Compound, Symmetry, System, Functional, Result
CuNiSbS3, #19, +1% biaxial (001) strain at constant perpendicular cell length, HSE06, calculated bandgap 1.47 eV
NaGeBiTe3, #156, +1% [0001] uniaxial strain, HSE06, mean atomic volume 31.0 Å^3/atom